With RPBE ΔSCF on r2SCAN+rVV10 geometries, we obtain for a surface Al atom (bonded to 6 Ru and 3 Al, and to Ni of the adsorbate; 0.1 Å below the adsorbate-free surface's top heavy atom; one of 2 alike) beside intact adsorbed NiCp2 on bare (110) face of RuAl (surface coverage 1.00 nm⁻²) (remark: its lab check passed, but had no case like this; partly dissociated, with a bond stretched by over 18%) a ΔBE(Al 2p3/2) vs. the substrate peak of 0.02 eV.
Calculations on a Ga atom (bonded to 4 O; 3.56 Å from the defect) at interstitial H (charge -1; as a hydroxyl; nearest metals In at 2.6 Å, In at 2.6 Å, In at 2.7 Å, In at 2.7 Å and In at 3.1 Å) in amorphous In-Ga oxide (In:Ga = 3:1) with LAK on r2SCAN geometries (remark: such values missed their lab check; a learned potential made the glass; metals trap two of the electrons, and in HSE06 such forms are almost never as stable as charge +1; includes a lasting rearrangement of the glass) yield a nuclear quadrupole coupling constant C_Q of ⁷¹Ga of 22.2 MHz.
Calculations on a Si atom (bonded to 1 O at 1.61 Å and 3 Si at 2.33 to 2.35 Å; bonded to the added O; 7.5 Å into the Si from the Si/SiO2 interface at the channel's upper face) at interstitial O (charge 0; 6.5 Å into the Si from the Si/SiO2 interface at the channel's upper face) in a stack of HfO2/SiO2 on Si(001) with PBEsol ΔSCF on HSE06 geometries (remark: atoms' shifts narrowly missed their lab check; one small model of the interface; the frozen core made Si's shifts 12% too large in test molecules) yield a ΔEB(Si 2p) relative to the same atom in the defect-free system of 0.49 eV, an initial-state contribution to the Si 2p core-level shift relative to the same atom without the defect of 0.20 eV and a ΔEB^final(Si 2p), screening term only, vs. the same atom without the defect of 0.29 eV.
With r2SCAN with HSE06 band edges, we obtain for Se on O's site in HfZrO4 (P21) (an ordered alloy, on the 2a site with 2 Zr + 1 Hf + 1 O neighbours at a mean 2.21 Å) (remark: a further charge may be stable) a q_max (stable charge states) of 4 e and a minimum stable charge q_min of 0.00 e.
Calculations on the triply charged cation [Ni(NH3)6]³⁺ in water (six-coordinate octahedral, total spin 1/2) with B3LYP-D4/C-PCM with 12 explicit outer waters yield an average bond distance between nickel and ammine nitrogen of 2.034 Å, a number of solute–H···OH₂ hydrogen bonds to the outer waters of 8 and a no. of H-bonds accepted from outer H₂O of 0.00.
Calculations on Ti diffusing by the vacancy mechanism in niobium(III) nitride (P-6m2, no. 187) (substitutional on the Nb site, paired with a Nb vacancy, chemical potentials limited by the elemental phases or spontaneous vacancy formation, competing compounds neglected) with PBEsol on r2SCAN geometries (remark: the same calculation in r2SCAN missed its lab check; diffusion in real samples may be far faster) yield an Ea for diffusion, equilibrium cv, Nb-rich of 6.57 eV and an Ea for diffusion, equilibrium cv, N-rich of 3.91 eV.
Calculations on the aqueous cleavage of the Si-O bond of Si(OSiH3)F2-OSiH3 (a cluster model of SiO2) by HF2⁻ (2 further explicit waters, etchant at 1 mol/L, associative path) with PBE0-D3(BJ)/SMD//B3LYP-D4 (remark: this method missed its lab check) yield a ΔG of the reactant complex vs. separated reactants (25 °C) of 27.5 kJ mol⁻¹, a ΔG of TS1 for Si-F bond formation at 25 °C with respect to the separate reactants of 31.3 kJ mol⁻¹, a Gibbs free energy at 25 °C of adduct intermediate Int1 referenced to the infinitely separated reactants of 8.2 kJ mol⁻¹, a free energy of the second transition state (Si–F bond formation and hydrogen transfer) with respect to the isolated reactants at 25 °C of 40.1 kJ mol⁻¹, a ΔG(IM2) relative to isolated reactants (adduct, T = 25 °C) of 32.3 kJ mol⁻¹ and a Gibbs energy of the third reaction intermediate (adduct) minus the summed Gibbs energies of the individual reactants at 25 °C of 8.8 kJ mol⁻¹.
Calculations on an O atom (of a hydroxyl; neighbours Ga at 1.92 Å (which has 4 O), Ga at 1.95 Å (5 O); H at 0.993 Å; 0.99 Å from the defect) at interstitial H (charge +1; as a hydroxyl; nearest metals Ga at 2.3 Å, Ga at 2.4 Å, Ga at 2.7 Å, Ga at 2.9 Å and Ga at 3.0 Å) in amorphous Ga-Zn-O with Ga:Zn = 5:1 (1 eV line broadening, absolute energy scale set by the measured peak of ZnO) with r2SCAN with a full core hole (remark: not checked against measurements; a learned potential made the glass) yield an O K-edge XANES peak height (absolute cross section, peak 1 of 2) of 0.92 Mb and an O K-edge absorption cross section at the 2nd of 2 peaks of 1.52 Mb.
Calculations on the reaction SiH2Cl2(g) → SiHCl2* + H* (dissociative adsorption; SiHCl2 goes to the B atom and H to the Ge atom) at the two atoms of one dimer (bare Ge and bare B) on 2×1 reconstruction of the clean Ge(001) surface (2.56 nm² slab cell) with transition-state theory on HSE06-D3(BJ)//r2SCAN+rVV10 (remark: r2SCAN+rVV10 missed its lab check on barriers; a higher saddle may lie on the way; one fragment hasn't reached its own site; the saddle covers only a later part of the step) yield a log10 of the rate constant in s⁻¹ from the start of the path at 300 °C of 10.1, a log10 of the rate constant in s⁻¹ from the start of the path at 400 °C of 10.5 and a log10 of the rate constant in s⁻¹ from the start of the path at 500 °C of 10.8.
With HSE06, we obtain for the Au–Bi complex (Au_Si–Bi_Si) in elemental silicon (N↑ − N↓ equivalent to 3 μB at q = +1 and 2 μB at q = 0, higher-lying local minimum at q = 0) (remark: the spin is unsure) a generalised configuration coordinate offset ΔQ between the +1 and 0 charge states of 2.04 amu^½ Å and a max. atomic displacement, +1/0 of 0.09 Å.
Calculations on O_i point defect near the interface of a-HfO2 on a-InGa3Zn2O8 (site 2.5 Å deep on the a-HfO2 side of interface 1, coordination 2 Hf + 1 O for q = +2, 3 Hf + 1 Zn for q = -2) with HISS (remark: one site in one model; a metastable level in HSE06; the defect moves or rebonds away from this site; the same calculation in HSE06 missed its lab check) yield an Et − Ev (+1/0), a-InGa3Zn2O8 of 1.49 eV and an Et − Ev (0/-1), a-InGa3Zn2O8 of 3.47 eV.
Calculations on the recoil ejection of Br from the surface of HBr-dosed clean amorphous HfO2, 0.8 HBr/nm² (T = 0 K, cell area A = 1.19 nm², outward recoil ⊥ surface, outermost Br bound to 1 surface Hf) with r2SCAN (remark: a learned potential made the glass) yield an interatomic distance in the Br–Hf bond to the surface before momentum transfer of 2.55 Å, an initial Bader charge of the Br recoil atom of -0.64 e and an average QTAIM charge of the Hf atoms directly bonded to it before the impulse of 2.56 e.
With PBEsol, we obtain for the Au interstitial in anatase (titanium(IV) oxide) (in the lowest-energy configuration along its migration path) (remark: not checked against measurements) a minimum principal component of the elastic dipole tensor, charge state +3, Fermi level at the valence band maximum (positive for expansion) of 15.0 eV, a second-largest principal value of the elastic dipole tensor Pij at q = +3 with the Fermi level at the valence band edge (positive sign for expansion) of 21.3 eV and a largest eigenvalue of the defect force-dipole tensor at charge +3, with the Fermi level at the valence band edge (positive when the defect expands the lattice) of 21.3 eV.
With PBEsol ΔSCF on HSE06 geometries, we obtain for an O atom (bonded to 2 Ga at 1.82 to 1.97 Å and 1 Al at 1.84 Å; 1.8 Å from the defect's centre; 0.3 Å into the amorphous Al2O3 from the interface) at a Ga dangling bond (backed by two As and one O) (charge +1; 0.9 Å into the GaAs from the interface) in a stack of Al2O3 on GaAs(001) with Ga termination (remark: atoms' shifts narrowly missed their lab check; one small model of the interface) an O 1s core-electron binding energy shift (ΔCEBE), zeroed at the interior average of the amorphous Al2O3 film without the defect of -0.48 eV, an initial-state O 1s CLS vs. the mean line of the defect-free a-Al2O3 interior of 0.81 eV and an O 1s CLS, screening part (ref. mean line inside defect-free a-Al2O3) of -1.29 eV.
With r2SCAN ΔSCF on r2SCAN+rVV10 geometries, we obtain for a Si atom (in Cl4Si2; bonded to 2 Cl and Si, and to N of the surface; one of 2 alike) of reacted Si2Cl6 (split into Cl4Si2 (on Ga and N) and 2 × Cl (on Ga)) on bare (10-10) face of GaN (surface coverage 1.01 nm⁻²) (remark: its lab check passed, but had no case like this; other products may be lower) a Si 2p3/2 core ionization energy (relative to the vacuum level of the surface with no adsorbate, calibrated using one experimental peak) of 107.48 eV.
With HSE06 on r2SCAN geometries, we obtain for a hydroxyl's O at interstitial H (charge -1; with two electrons trapped on metals) in a-In–Ga–Zn–O with cation ratio In:Ga:Zn = 5:1:3 (remark: such values missed their lab check; a learned potential made the glass; most sites may ionize in a larger cell; some sites aren't minima in HSE06; most sites include a lasting rearrangement of the glass; most sites are probably less stable than at charge +1) a mean abs(C_Q) of ¹⁷O over 26 sites of 4.81 MHz, a minimum absolute nuclear quadrupole coupling constant C_Q of oxygen-17 among 26 sites of 1.78 MHz, a greatest magnitude of C_Q = e²qQ/h for ¹⁷O among 26 sites of 7.15 MHz, a 1σ spread in the magnitude of C_Q(¹⁷O) across 26 sites of 1.20 MHz, an average magnitude of C_Q = e²qQ/h for ¹⁷O over the 10 sites with a bonding environment of 2 In and 1 Zn of 4.57 MHz and a ¹⁷O NQCC magnitude abs(C_Q), averaged over the 4 sites where it is bonded to 3 In of 4.57 MHz.